Zn_{Si}^0 (next to 1 Si and 2 Zn) in Y3Zn2Si4 (C2/m) (27-atom host supercell, chemical potentials taken from the elemental phases) was studied in HSE06 (remark: doubtful: it includes the strain energy of another functional's geometry), where its defect formation enthalpy ΔHf equals 0.76 eV.
In_{Sc}^0 (site 4 of 4) in YSc4InN6 (P3m1) (36-atom host supercell, chemical potentials taken from the elemental phases) was studied in PET-MAD-S 1.6+D3(BJ) (machine-learned potential), where its defect formation enthalpy ΔHf equals 4.58 eV.